| Formula | Symmetry | Method | Magnetization M [μB/atom] |
|---|---|---|---|
| zinc-blende GeC | F-43m | r²SCAN+rVV10 | 0.0 |